DFT results

With PBEsol + Landauer transport, we obtain for the asymmetric 50.1° grain boundary (2 -3 0)/(-2 8 -7) (Σ39) in CsCl-type IrAl (remark: the same calculation in r2SCAN missed its lab check on pure metals' clean boundaries; may not be converged) an area-specific resistance of 8.11 fΩ m², a ⟨R⟩ for electrons impinging from the (2 -3 0) grain of 72.3 %, a ⟨R⟩ for electrons impinging from the (-2 8 -7) grain of 72.5 % and a Landauer conductance per unit area of 0.08927 ×10¹⁵ S/m².
With r2SCAN ΔSCF on r2SCAN+rVV10 geometries, we obtain for an N atom (in C16H41HfN4; bonded to 2 C and Hf; N-C 1.45 to 1.46 Å, N-Hf 2.08 Å; one of 2 alike) of reacted Hf(NEt2)4 (turned into C16H41HfN4 (with H from the slab, on O)) on a-SiO$_2$ functionalized with OH at 4.1 groups/nm² (at a coverage of 0.34/nm²) (remark: not checked against measurements; one small patch, and a learned potential made the glass; the surface is metastable, as it has a lower form; other products may be lower) a core-level N 1s binding-energy shift (relative to N bonded to 2 C and Hf in gaseous Hf(NEt2)4) of -0.12 eV, an initial-state part of the N 1s shift (relative to N bonded to 2 C and Hf in gaseous Hf(NEt2)4) of 0.30 eV and a final-state (screening) part of the N 1s shift (relative to N bonded to 2 C and Hf in gaseous Hf(NEt2)4) of -0.42 eV.
With rev-vdW-DF2, we obtain for solid Zn(C11H25NPSe)2 (C11H25NPSe has SMILES CC(C)N=P([Se-])(C(C)(C)C)C(C)(C)C) (molecular crystal, space group P21) a d$_{avg}$(Zn–Se) of 2.565 angstrom, a d$_{avg}$(Zn–N) of 1.983 angstrom, a shortest intermolecular C···H distance of 2.69 angstrom, a closest approach of hydrogen atoms in different molecules of 2.15 angstrom and a closest approach of carbon atoms in different molecules of 3.40 angstrom.
With LAK on r2SCAN geometries, we obtain for an In atom (bonded to 5 O; 3.64 Å from the defect) at an O vacancy (charge +2; the missing O was bonded to 1 Ga and 3 Zn; nearest metals Zn at 1.8 Å, Zn at 2.3 Å, Zn at 2.3 Å, Ga at 2.3 Å and Ga at 3.2 Å) in amorphous In-Ga-Zn-O (In:Ga:Zn = 1:1:4) (remark: such values missed their lab check, which had only other elements; a learned potential made the glass; includes a lasting rearrangement of the glass) a C_Q(¹¹⁵In) of 200 MHz.
With DFT (LDA), we obtain for wurtzite GaN with Mg on 12.5% of the cation sites and Si on 12.5% of the cation sites (stress-free, one quasi-random Ga36Mg6Si6N48 cell) (remark: the same calculation in r2SCAN+rVV10 missed its lab check) an optical dielectric constant normal to the c-axis of 5.41 and a high-frequency relative permittivity ε$_∞$ along c of 5.60.
With DFT-r2SCAN, we obtain for N at a vacancy trap on the Ir sublattice of iridium monosilicide (Pnma) (N coordinated by 3 Si and 1 Ir) a N Bader charge of -2.07 e and a QTAIM atomic basin volume of N of 12.5 Å³.
Calculations on the reaction NH3* → NH2* + H* on Rh(111) precovered with 6.0 N per nm² (1.01 nm² cell) with harmonic transition-state theory on optB88-vdW//rev-vdW-DF2 (remark: the same calculation in rev-vdW-DF2 missed its lab check on clean surfaces' barriers; the layer has a lower arrangement that the search missed) yield a log10 k$_f$(200 °C) in s⁻¹ of -4.0, a log10 k$_f$(300 °C) in s⁻¹ of -1.0, a log10 k$_f$(400 °C) in s⁻¹ of 1.2 and a log10 of the reactive sticking probability at 300 °C, assuming no blocking by the layer of -5.4.
Calculations on the reaction C5H7O2* + H* → Hacac at a full inhibitor layer of acetylacetone (enol) (bound by Hacac + OH* → C5H7O2* + H2O; 3.0 per nm²) on hydroxylated monoclinic ZrO$_2$ (-111) surface with a bridging OH density of 4.5 nm⁻² (1.33 nm² surface unit cell) with ωB97M-V//r2SCAN+rVV10 (remark: r2SCAN+rVV10 missed its lab check on layers' densities and losses; a higher saddle may lie on the way; from a constrained structure, not a true saddle) yield a reaction barrier of 3.04 eV.